Computed values

DFT (LDA) gives AlBaIrO6 in P-31c (remark: doubtful: it includes the strain energy of another functional's geometry) an E_form of -2.2 eV per atom.

DFT (PBEsol) predicts that Ni5Sn in R32 (spins ferromagnetic) has an E_form of -0.1 eV per atom.